DFT results

Cu(P(CH3)3)/Cu(111) by r2SCAN+rVV10//rev-vdW-DF2 (remark: the same calculation in rev-vdW-DF2 missed its lab check) → ΔEf [Cu(s), CH4(g), PH3(g), H2(g) reference] 0.55 eV
one Ru atom on free-standing monolayer graphene with a V2 defect singly H-terminated at all 4 rim sites, transition-state structure for through-plane migration across the sheet by r2SCAN+rVV10 → E_def(sheet) 1.65 eV